DD-PBE0 on HSE06 geometries run on monoclinic ZrO2, complex of a N dopant on an O site and a Ti dopant on a Zr site, charge +2, spin 1/2, on the O site with 3 Zr at a mean 2.09 Å, about C1 symmetry, nucleus: Zr with 7 O at 2.02 to 2.29 Å, 3.07 Å from the atom with the most spin (remark: hardly checked against measurements for such a metal; the isotropic part is numerically unsure by about 3 MHz; the isotropic part lacks core polarization) finished: isotropic ⁹¹Zr hyperfine coupling a = -20.9 MHz
hybrid DFT (HSE06) run on ZrHfO4 in Pc, complex of an Al dopant on a Zr site and a W dopant on a Hf site, polar orthorhombic phase, Hf and Zr in alternate (001) planes, charge -3, spin 1, about C1 symmetry, nucleus: Zr with 7 O at 2.04 to 2.29 Å, 3.44 Å from the atom with the most spin (remark: hardly checked against measurements for such a metal; the isotropic part is numerically unsure by about 3 MHz; the isotropic part lacks core polarization) finished: isotropic ⁹¹Zr hyperfine coupling a = -7.03 MHz